HISS predicts that Mg_Ga near the interface of an a-SiO$_2$ layer on a-InGaZnO$_4$ (model #2) (within non-crystalline InGaZnO$_4$, 3.9 Å from interface no. 1) (remark: one site in one model; a metastable level in HSE06; the same calculation in HSE06 missed its lab check) has a (+1/0) charge transition level above the a-InGaZnO$_4$ VBM of 2.22 eV and a (0/-1) charge transition level above the a-InGaZnO$_4$ VBM of 1.46 eV.